Ho3Ge2Si3 in P-62c, neutral Si vacancy, Si-rich; r²SCAN; defect formation energy 0.54 eV
strontium zirconium oxide (SrZrO3) in Pnma, (010)-oriented surface; GGA-PBEsol; surface energy 1.17 J/m²
Cd2V2O7 in C2/m, (110) surface; HSE06, as a correction to r²SCAN; electron affinity by HSE06 4.02 eV; ionisation energy by HSE06 8.12 eV
strontium niobium oxide (SrNb2O4) in Pbcm; HSE; energy of formation -2.75 eV per atom
Mg8Hg16Cd7SnS32 in I-42m; HSEsol; net moment 0.00 μB per atom
Rb2Sn(OH)6 in R-3; r²SCAN+rVV10; calculated band gap 4.50 eV
ScRh7 in Fm-3m; r²SCAN; root-mean-square Fermi velocity 5.60 10⁵ m/s; plasma frequency along a 6.86 eV; plasma frequency along b 6.86 eV; plasma frequency along c 6.86 eV
magnesium cadmium selenide (Mg2CdSe3) in Cc; PBE0; net moment 0.00 μB per atom
Ca2Nd2FeNb3O14 in P2/c; r²SCAN; energy of formation -3.13 eV per atom
rocksalt MgS in Fm-3m, silver substitutional on magnesium (Ag_Mg); r²SCAN, against HSE06's band edges; defect's acceptor level, above the valence-band top 1.34 eV; defect's deepest level, from the nearer band edge 1.34 eV; peak of the defect's emission 1.87 eV; defect's classical barrier to capture 1.46 eV
TiFe2Al5 intermetallic in I4/mmm; r²SCAN, from the Fermi surface; mean plasma frequency 3.25 eV
Ba3Al2Sn2 in Immm; r²SCAN; mean energy of a set of vacancies 1.61 eV
BaCdPF in P4/nmm; r²SCAN+rVV10; bulk modulus 56 GPa
Sc3Ag4Al4 intermetallic in Immm, (001)-oriented surface; r²SCAN; surface energy 1.35 J/m²
Ag2GeTeS2 in Imm2, (010) surface; r²SCAN+rVV10; surface energy 0.40 J/m²
strontium tin oxide (SrSnO2) in P21/m, (001)-oriented surface; HSE06, as a correction to r²SCAN+rVV10; ionisation energy by HSE06 at the most stable face 5.72 eV; electron affinity by HSE06 3.12 eV